Simulation summary

| compound | case | method | remark | result |
|---|---|---|---|---|
| mono-THF adduct MoCl5(thf) dissociating in the gas phase to MoCl5 and free tetrahydrofuran | thf: tetrahydrofuran | r2SCAN-D4//ωB97X-D3(BJ) | not checked against measurements | bond dissociation energy at 0 K 0.87 eV |
| Si vacancy with 2 N in place of 2 C beside it near the interface of SiO2 on the polar faces of 4H-SiC | depth 3.2 Å in the 4H-SiC, SiO2 on Si-face (0001), interface 1 | HSE | one site in one model; this method missed its lab check | isotropic C-13 hyperfine coupling of the atom with the most spin (charge state -1) 107.1 MHz |